First-principles data

Within r²SCAN+rVV10, Rb2PuI6 (space group P-1) is found to have a V/N of 44 Å³/atom.

Within r2SCAN, a statistically disordered mixed crystal of SrxBa1−xCu2Ga (x = 0.75) (space group R-3m, no. 166) is found to have a V/N of 21 Å³/atom.